HSE06 gives the point defect Sb_Mn in MnScF5 (#15) (1 in 4) a unit-cell edge length a of 9.020 Å, a b-axis length of 6.726 Å, a c-axis lattice parameter of 7.947 Å, an average of the 4 shortest interatomic distances from the doping site of 2.238 Å and a relative variation of the volume per atom of 7.010 %.

r2SCAN gives the point defect As_Se in HfSeH2 (#160) (1 in 16) a unit-cell edge length a of 3.470 Å, a c-axis lattice parameter of 13.75 Å, an average of the 14 shortest interatomic distances from the doping site of 2.873 Å and a relative variation of the volume per atom of -0.130 %.

r2SCAN gives the point defect P_N (site 3 of 5) in In3Sc3Y2N8 (#12) (1 in 16) a unit-cell edge length a of 10.52 Å, a b-axis length of 4.706 Å, a c-axis lattice parameter of 9.601 Å, an average of the 6 shortest interatomic distances from the doping site of 2.531 Å and a relative variation of the volume per atom of 4.037 %.

r2SCAN predicts that the point defect Ga_Mg in InMg2SbN4 (#31) (1 in 16) has a unit-cell edge length a of 6.849 Å, a b-axis length of 5.928 Å, a c-axis lattice parameter of 5.492 Å, an average of the 4 shortest interatomic distances from the doping site of 1.980 Å and a relative variation of the volume per atom of 0.090 %.

HSE06 predicts that the point defect Bi_Sn in SnMg2SiP4 (#82) (1 in 8) has a unit-cell edge length a of 5.801 Å, a c-axis lattice parameter of 10.92 Å, an average of the 4 shortest interatomic distances from the doping site of 2.673 Å and a relative variation of the volume per atom of 0.700 %.

r2SCAN gives the point defect Ge_S in Ag4TeO4S (#198) (1 in 4) a unit-cell edge length a of 8.751 Å, an average of the 4 shortest interatomic distances from the doping site of 1.760 Å and a relative variation of the volume per atom of 0.257 %.

r2SCAN predicts that the point defect Pt_Ni in ZnCuNiSr (#160) (1 in 8) has a unit-cell edge length a of 4.207 Å, a c-axis lattice parameter of 15.72 Å, an average of the 6 shortest interatomic distances from the doping site of 2.560 Å and a relative variation of the volume per atom of 1.095 %.

HSE06 predicts that bismuth(III) phosphate (BiPO4) (#63) has a unit-cell edge length a of 6.999 Å, a b-axis length of 6.448 Å and a c-axis lattice parameter of 7.246 Å.

PBEsol gives the point defect N_C (site 1 of 3) in GeSi12C3 (#8) (1 in 6) a unit-cell edge length a of 24.02 Å, a b-axis length of 3.552 Å, a c-axis lattice parameter of 6.167 Å and a relative variation of the volume per atom of 0.607 %.

r2SCAN gives the point defect Co_Ge (6-fold site) in monoclinic CaGe2O5 (1 in 8) a unit-cell edge length a of 6.521 Å, a b-axis length of 8.782 Å, a c-axis lattice parameter of 6.884 Å, an average of the 6 shortest interatomic distances from the doping site of 1.890 Å and a relative variation of the volume per atom of -0.904 %.

r2SCAN gives Ca substituting for K (12-fold site) in K3Zn2F7 (I4/mmm) (1 in 6) a unit-cell edge length a of 4.069 Å, a c-axis lattice parameter of 21.52 Å and a relative variation of the volume per atom of 2.748 %.

r2SCAN gives the point defect Mg_Ni in L12 trinickel silicide (1 in 24) a unit-cell edge length a of 3.485 Å, an average of the 12 shortest interatomic distances from the doping site of 2.516 Å and a relative variation of the volume per atom of 1.761 %.

r2SCAN predicts that the point defect Ga_Hg (site 1 of 3) in Hg3S2Se (#9) (1 in 18) has a unit-cell edge length a of 7.351 Å, a b-axis length of 12.73 Å, a c-axis lattice parameter of 7.348 Å, an average of the 4 shortest interatomic distances from the doping site of 2.354 Å and a relative variation of the volume per atom of -0.551 %.

r2SCAN gives the point defect Ag_Rh in PtRh3Ca2 (#166) (1 in 12) a unit-cell edge length a of 5.322 Å, a c-axis lattice parameter of 13.20 Å, an average of the 6 shortest interatomic distances from the doping site of 2.728 Å and a relative variation of the volume per atom of 1.125 %.

r2SCAN gives the point defect Ag_Cu in CuNa5O2S (#123) (1 in 4) a unit-cell edge length a of 4.508 Å, a c-axis lattice parameter of 8.226 Å, an average of the 2 shortest interatomic distances from the doping site of 1.990 Å and a relative variation of the volume per atom of 1.293 %.

r2SCAN predicts that Sn2Pt9Hf (#123) has a unit-cell edge length a of 4.014 Å and a c-axis lattice parameter of 12.09 Å.

r2SCAN gives the point defect Te_Sb in BaKSb (#216) (1 in 8) a unit-cell edge length a of 8.248 Å.

r2SCAN predicts that the point defect S_P in AuBa2P (#160) (1 in 7) has a unit-cell edge length a of 4.608 Å, a c-axis lattice parameter of 23.86 Å, an average of the 6 shortest interatomic distances from the doping site of 3.195 Å and a relative variation of the volume per atom of -0.894 %.

PBEsol predicts that the point defect La_Sr in Sn3ZnAg4Sr2 (#21) (1 in 6) has a unit-cell edge length a of 6.455 Å, a b-axis length of 6.467 Å, a c-axis lattice parameter of 11.29 Å, an average of the 16 shortest interatomic distances from the doping site of 3.546 Å and a relative variation of the volume per atom of -0.760 %.

r2SCAN gives ZnAuMgBa (#160) a unit-cell edge length a of 4.704 Å, a c-axis lattice parameter of 17.16 Å, a calculated density of 6.423 g/cm^3, a nearest-neighbor distance averaged over all atoms of 2.877 Å and a shortest interatomic distance of 2.731 Å.

r2SCAN gives B13C2 (#166) a unit-cell edge length a of 5.648 Å and a c-axis lattice parameter of 12.09 Å. Experiment gives it a = 5.633, c = 12.164 Å (rhombohedral, 300 K, X-ray diffraction).

r2SCAN predicts that Nb4TaSe2S2 (#12) has a unit-cell edge length a of 13.73 Å, a b-axis length of 3.379 Å and a c-axis lattice parameter of 9.566 Å.

r2SCAN gives the point defect Zr_Ta in Ga3IrTa2 (#194) (1 in 12) a unit-cell edge length a of 5.116 Å, a c-axis lattice parameter of 8.093 Å, an average of the 16 shortest interatomic distances from the doping site of 3.019 Å and a relative variation of the volume per atom of 0.785 %.

r2SCAN predicts that the point defect Cl_Se in Mn2Sr2OSe2F2 (#139) (1 in 8) has a unit-cell edge length a of 4.117 Å, a c-axis lattice parameter of 18.89 Å, an average of the 4 shortest interatomic distances from the doping site of 3.057 Å and a relative variation of the volume per atom of -0.993 %.

r2SCAN predicts that FePS (#14) has a unit-cell edge length a of 5.499 Å, a b-axis length of 5.489 Å, a c-axis lattice parameter of 5.543 Å and a lattice parameter β (conventional cell) of 111.1 deg.

PBEsol predicts that hexagonal lanthanum(III) oxide has a unit-cell edge length a of 3.906 Å, a c-axis lattice parameter of 6.040 Å, a calculated density of 6.779 g/cm^3, a nearest-neighbor distance averaged over all atoms of 2.419 Å and a La–neighbour distance averaged over the 7 closest atoms of 2.509 Å. Experimentally, it has a = 3.938, c = 6.136 Å (P-3m1, 298 K) and a density of 6.51 g/cm³ (hexagonal, X-ray).

r2SCAN predicts that the point defect Ir_Co in CoRuTaMg (#216) (1 in 8) has a unit-cell edge length a of 6.123 Å, an average of the 8 shortest interatomic distances from the doping site of 2.681 Å and a relative variation of the volume per atom of 0.894 %.

r2SCAN gives the point defect In_Zn in Zn6Ru (#225) (1 in 24) a unit-cell edge length a of 7.517 Å, an average of the 10 shortest interatomic distances from the doping site of 2.740 Å and a relative variation of the volume per atom of 1.947 %.

r2SCAN predicts that TiNi (#62) has a unit-cell edge length a of 5.146 Å, a b-axis length of 4.071 Å and a c-axis lattice parameter of 5.098 Å.

r2SCAN predicts that Cd substituting for Al in Pt2CuAl (P4/mmm) (1 in 8) has a unit-cell edge length a of 3.983 Å, a c-axis lattice parameter of 3.515 Å, an average of the 12 shortest interatomic distances from the doping site of 2.766 Å and a relative variation of the volume per atom of 1.389 %.

r2SCAN predicts that the point defect Sb_P (site 4 of 4) in GaIn2P3 (#25) (1 in 12) has a unit-cell edge length a of 4.098 Å, a b-axis length of 12.34 Å, a c-axis lattice parameter of 5.803 Å, an average of the 4 shortest interatomic distances from the doping site of 2.733 Å and a relative variation of the volume per atom of 2.833 %.

r2SCAN gives Pd5AuAs (P4/mmm) a unit-cell edge length a of 3.994 Å and a c-axis lattice parameter of 7.007 Å.